Computed values

Task: estimate the HSE06 on r2SCAN geometries result for an O atom (bonded to 1 Ga and 2 Zn; 3.99 Å from the defect) at an O vacancy (charge 0; the missing O was bonded to 1 In and 3 Zn; nearest metals Zn at 1.5 Å, Zn at 1.7 Å, In at 1.9 Å, Zn at 2.5 Å and Zn at 3.6 Å) in amorphous In-Ga-Zn oxide (In:Ga:Zn = 1:1:4) (remark: such values missed their lab check; a learned potential made the glass).
Answer: ¹⁷O QCC (C_Q) 5.53 MHz

Task: estimate the r2SCAN+rVV10 result for polar orthorhombic (Pca21) ZrO2 ((001) film at -2% biaxial strain, uniform polarization reversal with oxygen crossing the cation planes, through Pbcm) (remark: this method missed its lab check; real films switch at far lower fields).
Answer: intrinsic coercive field for forward switching, from the steepest slope of the energy path 13.7 MV/cm and Ec (intrinsic, max. path slope, backward) 13.7 MV/cm

Task: estimate the ωB97M-V//ωB97X-D3(BJ) result for gaseous MoCl2(NH2) (name: amidodichloromolybdenum).
Answer: proportion of Mo 4d character in the extra electron's orbital in the optimised anion structure 65 %, proportion of N 2p character in the extra electron's orbital in the optimised anion structure 28 %, added-electron orbital character not attributable to occupied free-atom shells (geometry-optimized anion) 5 % and r.m.s. radius of the attached electron's orbital in the geometry-optimised anion 1.6 Å

Q: What does r2SCAN+rVV10 on rev-vdW-DF2 geometries give for an ordered monolayer of the amine C10H6F17N (R-NH2 → RNH2*, R = 1H,1H,2H,2H-perfluorodecyl) on bare monoclinic HfO2(001) substrate (remark: this kind of calculation missed its lab check; at one density or more, includes a rearrangement of the surface)?
A: The surface coverage that minimizes the energy per molecule (out of 1.9, 2.53 and 3.79) is 2.53 molecules/nm².

Q: What does PBEsol ΔSCF on r2SCAN+rVV10 geometries give for a surface Si atom (bonded to 3 Si, and to Si of the adsorbate; level with the adsorbate-free surface's top heavy atom) beside the adsorbed product of the step Si-H* + Si2Cl6 → Si-Si(SiCl3)Cl2* + HCl (SiCl3 = trichlorosilyl) on hydrogen-passivated Si(100)-2×1 surface with a single H on every dimer atom (θ = 0.85 nm⁻²) (remark: its lab check passed, but had no case like this; the product may have lower forms)?
A: The Si 2p3/2 binding energy (referenced to the vacuum level of the adsorbate-free surface, calibrated to one measured line) is 104.19 eV and the Si 2p3/2 binding energy shift relative to the substrate peak is 0.20 eV.

Q: What does r2SCAN-D4//ωB97X-D3(BJ) give for the gas-phase dissociative electron attachment e⁻ + MoO2Cl(NEtMe) → MoO2(NEtMe)⁻ + Cl (remark: not checked against measurements)?
A: The thermochemical threshold Eth(0 K) is 3.12 eV.

Q: What does r²SCAN give for Cu dissolved interstitially in low-k organosilicate glass (SiCOH) with two CH3 groups for every three Si (q = +1, average of the lowest-energy sites of the cells) (remark: this method missed its lab check; the glass is a bond-switching model)?
A: The minimum interatomic distance to Cu is 1.92 Å.

Q: What does harmonic transition-state theory on RPBE//rev-vdW-DF2 give for cyclo[CH2CH2CH2CHCH]* → cyclo[CH2CH2CHCHCH]* + H* on Ru(0001)?
A: The log10(k1/s⁻¹), forward step, T = 200 °C is 9.7, the log10(k1/s⁻¹), forward step, T = 300 °C is 10.3, the log10(k1/s⁻¹), forward step, T = 400 °C is 10.7, the log10 of the backward rate constant in site⁻¹ s⁻¹ at 300 °C and unit coverages is 8.0 and the reactive sticking coefficient at 300 °C (log10) is -5.8.

Q: What does r²SCAN give for wurtzite AlN co-doped with Zn (16.7% of cation sites) and Zr (16.7% of cation sites) ((0001) layer biaxially strained by -1%, one Al32Zn8Zr8N48 quasirandom cell, no configurational averaging) (remark: not checked against measurements)?
A: The lattice constant a is 3.193 Å and the lattice parameter c is 5.117 Å.

Task: estimate the RPBE//rev-vdW-DF2 result for the reaction SiHOCH(CH2N(CH3)2)(CH3)* → dmap* + SiH* on Cu(111) (dmap: 1-dimethylamino-2-propoxide) (remark: not checked against measurements).
Answer: energy of reaction with all species adsorbed separately 0.94 eV

Q: What does RPBE//rev-vdW-DF2 give for BHOC(CH3)(CHC(CH3)(O)) adsorbed on Mo(321) (remark: the same calculation in rev-vdW-DF2 missed its lab check)?
A: The formation energy w.r.t. BH3(g) + H2O(g) + CH4(g) + H2(g) is 2.82 eV.

Q: What does rev-vdW-DF2//r2SCAN+rVV10 give for the reaction O-H* + HfCl4 → O-HfCl3* + HCl at a full inhibitor layer of acetylacetone (enol) (bound by Hacac + OH* → C5H7O2* + H2O; 2.5 per nm²) on non-crystalline RuO2 skin on Ru(0001) carrying 3.8 OH groups per nm² (native oxide of ruthenium, modelled) (A = 1.57 nm² per cell) (remark: not checked against measurements; its electronic state is in doubt; one patch of a glass that a learned potential made)?
A: The net reaction energy with reactants and products at infinite separation is -1.16 eV.